{"formula": "La₂YScO₈", "sg": "Cm, monoclinic", "xc": "MACE-MPA-0+D3(BJ) (machine-learned potential)", "formation energy [eV per atom]": -3.11}